Computed values

We ran revPBE on a sheet of SnSb2S2Te2 (remark: doubtful) and found that its electron affinity (EA) is 4.14 eV.

We ran PBE on a sheet of ZrTiAs2Br2 and found that its WF is 4.95 eV.